Simulation summary

When Rb2TiOs3O12 (rubidium titanium osmium oxide) (C2, #5) is calculated with r²SCAN, the cohesive energy per atom with spin-orbit coupling (SOC) is 5.20 eV/atom.
We ran r²SCAN on Ag4AlF7 (silver aluminum fluoride) (C2/m, #12) and found that its average Bader charge of Ag is 0.77 e, its average Bader charge of Al is 2.64 e and its average Bader charge of F is -0.82 e.
We ran r²SCAN on MgIrZnSi (magnesium iridium zinc silicide) (P-6m2, #187) and found that its Mg-site V_zz is -0.93 ×10²¹ V/m², its asymmetry parameter η of the Mg EFG tensor is 0.00, its magnitude of C_Q(Mg) is 4.47 MHz, its position of the highest-frequency peak in the magnesium NQR spectrum is 1.34 MHz, its Zn-site V_zz is -0.99 ×10²¹ V/m² and its asymmetry parameter η of the Zn EFG tensor is 0.00.
We ran r2SCAN+rVV10 on Tl2GeS3 (P-1) and found that its rigidity modulus is 8.9 GPa, its Young's modulus of elasticity is 23.6 GPa, its Poisson ratio is 0.32, its mass density is 6.06 g/cc, its modulus of hydrostatic compression is 21.3 GPa and its A^U is 3.7. When it is measured, the density is 5.95 g/cm³ (triclinic, calculated from measured cell, X-ray).